Simulation summary

When K substituting for Sr in Sr2RuZnO6 (C2/m) (1 in 8) is calculated with DFT-PBEsol, the maximum spin magnetic moment on a single atom is 0.915 μ_B. When the point defect C_O (site 2 of 8) in triclinic BiTaO4 (P-1) (with 3.12% carbon) is calculated with DFT-r2SCAN (remark: doubtful: two programs disagree under PBEsol), the maximum spin magnetic moment on a single atom is 1.127 μ_B.